1. Mn2ZrGe4O12 (P4/nbm): r2SCAN+U electric field gradient (EFG) V_zz at manganese nuclei 7.52 ×10²¹ V/m², asymmetry parameter of the electric field gradient at Mn 0.41, magnitude of e²qQ/h at the Mn site 60.0 MHz, highest pure quadrupole resonance frequency of manganese 17.4 MHz, electric field gradient (EFG) V_zz at zirconium nuclei 6.90 ×10²¹ V/m², asymmetry parameter of the electric field gradient at Zr 0.00